formula & symmetry & method & result \\
\hline
Cu$_{2}$LaSi & R$\bar{3}$m, #166 & DFT-r2SCAN & real part ε$_{1}$ of the complex permittivity for 633 nm light -0.48; imaginary relative permittivity (2nk) at 633 nm 16 \\
Ag$_{3}$S$_{4}$Ta & Pmn2$_{1}$, #31 & r²SCAN shifted to the HSE06 gap & index of refraction for a-polarized light (589 nm) 2.86; refractive index along the b axis at 589 nm 2.89; refractive index n in the crystallographic c direction at λ = 589 nm 2.99 \\